[r²SCAN] near-interfacial V_O defect with one Cl atom added, a-Al2O3 on a-SiO2, at a depth of 1.2 Å in amorphous Al2O3 from interface 1 (remark: one site in one model; a metastable level in HSE06; the glass itself may hold the carrier; includes a wider rearrangement of the stack; the same calculation in HSE06 missed its lab check): defect level (+1/0) above EV of a-Al2O3 = 3.69 eV, defect level (0/-1) above EV of a-Al2O3 = 3.61 eV